DFT results

According to vdW-DF2, the point defect Zn_Cu in AgCuLaY (space group P4mm) (substituted fraction x = 1/8) has an electronic density of states near the Fermi level (within about 0.4 eV) of 0.976 states/eV per atom.

According to BEEF-vdW, the point defect Cd_Hg (site 3 of 4) in Hg4Mg2Se3Te3 (space group P1) (substituted fraction x = 1/12) (remark: doubtful: it includes the strain energy of another functional's geometry) has a substitutional energy of -0.95 eV.